Computed values

* BaTaSe₃(10-10) slab (space group P6₃/mmc), 18.4-Å-thick slab: r2SCAN meta-GGA electronic density of states near the Fermi level (within about 0.2 eV) 0.313 states/eV per atom
* NpTe (space group Pm-3m): HSE06 hybrid DFT electronic density of states near the Fermi level (within about 0.2 eV) 1.344 states/eV per atom, spin polarisation near the Fermi level 91.65 %, maximum site-projected spin moment 4.176 μB
* Zr₄N₅, (100) film, thickness ≈ 11 Å, O substituted for the outermost N: DFT-LDA electronic density of states near the Fermi level (within about 0.2 eV) 0.192 states/eV per atom
* Y₆C₂NTe₃(010) slab (space group C2/m), 16.9-Å-thick slab: GGA-PBEsol electronic density of states near the Fermi level (within about 0.2 eV) 0.336 states/eV per atom